With DD-r²SCAN, we obtain for a complex of a gallium vacancy and substitutional beryllium on the gallium site in GaN (overall spin moment 2 μB when the defect charge is -2, 1 μB when it is -3) (remark: the pair isn't bound at some charges) an ε(3-/2-) − E$_v$ of 2.45 eV and an E$_c$ − ε(3-/2-) of 1.24 eV. With DD-r²SCAN, we obtain for substitutional lead on the zinc site in ZnO (overall spin moment 0 μB when the defect charge is +2, 1 μB when it is +1) a configuration-coordinate difference ΔQ between the q = +2 and q = +1 equilibrium geometries of 1.78 amu^½ Å and a ΔR$_{max}$ between charge states +2 and +1 of 0.18 Å. With r2SCAN, we obtain for yttrium-doped HfO$_2$ in the polar Pca2_1 phase, Y on 6.25% of cation sites with compensating V_O on 1.56% of O sites ((111) layer under equibiaxial strain of +3%, one Hf$_{30}$Y$_2$O$_{63}$ special quasi-random cell, domain-wall-free polarization reversal through the tetragonal phase) (remark: the same calculation in r2SCAN+rVV10 missed its lab check; the tetragonal structure is no minimum here, so the path may pass by others; real films switch at far lower fields) an intrinsic coercive field from max. dE/dP along the path, forward switching of 13.2 MV/cm and an E$_c$ (intrinsic, max. path slope, backward) of 4.1 MV/cm. Calculations on a Cl atom (bonded to Al of the surface) of reacted BCl3 (split into BCl2 (on Al and O) and Cl (on Al)) on bare amorphous Al2O3 (coverage 0.90 per nm²) with PBEsol ΔSCF on r²SCAN+rVV10 geometries (remark: not checked against measurements; one small patch, and a learned potential made the glass; other products may be lower) yield a Cl 2p3/2 XPS chemical shift referenced to the Cl atom bonded to B in the free BCl$_3$ molecule of -2.53 eV. With DD-r²SCAN, we obtain for a complex of the oxygen interstitial and substitutional phosphorus on the silicon site in beta-Si$_3$N$_4$ (total magnetization (μB): 1 for q = -2, 0 for q = -3, metastable minimum for q = -3) (remark: one charge is never the lowest (negative U); such values missed their lab check) a reorganisation energy λ for q = -2, starting at the q = -3 equilibrium geometry of 2.01 eV and a reorganisation energy λ for q = -3, starting at the q = -2 equilibrium geometry of 2.23 eV. Calculations on a free-standing α-Al$_2$O$_3$(0001) slab (corundum, R-3c) with 7 cation layers (Miller indices w.r.t. a = 4.8, b = 4.8, c = 13.0 Å, 2 by 2 supercell, clean, 1 V_O and 2 Mg_Al per 78 Å², dopants in the middle of the film) with r²SCAN+rVV10 (remark: not checked against measurements) yield an average change in bond vectors upon doping, cation layer 1 counted inward from the surface, mean over both sides of 0.01 Å, an average change in bond vectors upon doping, cation layer 2 counted inward from the surface, mean over both sides of 0.02 Å, an average change in bond vectors upon doping, cation layer 3 counted inward from the surface, mean over both sides of 0.11 Å and an average change in bond vectors upon doping, cation layer 4 counted inward from the surface, mean over both sides of 0.17 Å. With HSE06, we obtain for La on Zr's site in HfZrO4 in Pc (net spin 3 μB at charge +2 and 2 μB at charge +1) (remark: the same atoms are lower as another defect; the spin is unsure) a configuration-coordinate difference ΔQ between the q = +2 and q = +1 equilibrium geometries of 3.15 amu^½ Å and a ΔR$_{max}$ between charge states +2 and +1 of 0.26 Å. Calculations on substitutional nickel on the yttrium site in bixbyite Y$_2$O$_3$ (Y site type: 6 × O at mean 2.28 Å, spin polarization 1 μB at q = -2 and 0 μB at q = -3, metastable minimum used for q = -2) with r2SCAN (remark: it has rearranged away from the named sites) yield a configuration-coordinate difference ΔQ between the q = -2 and q = -3 equilibrium geometries of 3.65 amu^½ Å and a ΔR$_{max}$ between charge states -2 and -3 of 0.42 Å. With optB88-vdW//rev-vdW-DF2, we obtain for *Al(CH$_3$)$_2$Cl decomposition to *Al(CH$_3$)Cl + *CH$_3$ over the Al-terminated (100) facet of RuAl already covered by 13.0 F adatoms per nm² (slab area 1.07 × 10⁻¹⁴ cm² per cell) (remark: the same calculation in rev-vdW-DF2 missed its lab check on clean surfaces' barriers; the barrier may be too high, as the path starts above the reactants' lowest state; the surface itself rearranges; the layer rearranges into a higher form than its reference, and a lower one may exist; it binds differently on the clean surface) a transition-state energy relative to that on the clean surface, both referenced to the gas phase of 0.17 eV. Calculations on perovskite-phase BaZrO$_3$ with Sn occupying 2 of the Zr sites in 8 formula units (one quasi-random cell, stress-free, space group Cmcm, pseudocubic axes a ≤ b ≤ c, single domain at 0 K and fixed strain) with PBEsol (remark: the same calculation in r2SCAN+rVV10 missed its lab check; its symmetry isn't settled) yield an average static permittivity ⟨ε$_s$⟩ of 41.0, an ε$_a$(0) of 39.3, a static dielectric constant along b of 39.3 and a c-axis static dielectric constant of 44.5. With r²SCAN-D4//ωB97X-D3(BJ), we obtain for the Ru(CO)$_4$⁻/Ru(CO)$_4$(py) DEA channel (gas phase, intact pyridine as the neutral fragment) (py: pyridine) (remark: not checked against measurements) a thermodynamic threshold energy at 0 K of -0.98 eV. Calculations on HfO$_2$:C in the monoclinic P21/c phase, C on 3.12% of the anion sublattice, compensating V_O on 3.12% of sites (σ = 0, Hf$_{32}$C$_2$O$_{60}$ supercell) with r2SCAN yield a direction-averaged clamped-strain static permittivity of 17.6, a lowest principal low-frequency permittivity at constant strain, electronic plus ionic of 15.3, a middle eigenvalue of the static dielectric tensor at fixed strain of 18.5 and an ε$_{max}$^S (static, largest principal value) of 18.9.